ZrTi₅C₆ in P4/mmm, No. 123, N substitutional on C (N_C) (site 3 of 4), 1 in every 24 substituted by r²SCAN+D3(BJ) => substitutional energy -2.74 eV
BaMgZnGa₂ (100) surface in I4̄m2, No. 119, film thickness 6.8 Å by v2-sregTM => average DOS within approximately ±0.2 eV of the Fermi level 0.505 states/eV per atom
Y3Fe7Co2 in C2/m, Ir substituting for Co, 1 in 6 by PBEsol => cell length a 8.582 Å, unit-cell edge length b 4.956 Å, length of lattice vector c 8.616 Å, mean distance between the dopant and its 6 nearest neighbours 2.499 Å, change in average atomic volume 0.785 %
Y₂ScGa₆ (101̄0) surface in P6/mmm, No. 191, film thickness 19.0 Å by HISS (remark: doubtful: it includes the strain energy of another functional's geometry) => surface energy 1.18 J/m2